compound	case	method	remark	result
magnesium at the Σ9 (221)[1-10] symmetric tilt grain boundary in fcc iridium	one solute atom per 0.89 nm²	r²SCAN	not checked against measurements	segregation energy to the free surface, referenced to a substitutional solute in bulk Ir, most favourable site on either fracture surface (negative favours segregation) -1.25 eV
Sn at the Ir(111)/TiN(111) coincidence interface with N-terminated TiN	one solute atom per 1.02 nm², matched at 16:13 surface cells, rotated by 13.9°, TiN strained by 0.8% and 0.8%	r²SCAN	not checked against measurements; an idealized interface, with no sites tried inside the TiN	E_seg,FS (solute, bulk Ir substitutional site to TiN fracture surface, negative if bound) -2.11 eV
copper at the coincidence-lattice interface of iridium (111) with the nitrogen-terminated (0001) face of WC-type TaN	one solute atom per 1.02 nm², matched at 16:13 surface cells, rotated by 13.9°, TaN strained by 2.7% and 2.7%	r²SCAN	not checked against measurements; an idealized interface, with no sites tried inside the TaN; the fracture surfaces are metastable	free-surface segregation energy of a solute from a substitutional site in bulk Ir to the Ir fracture surface (negative if bound) -2.01 eV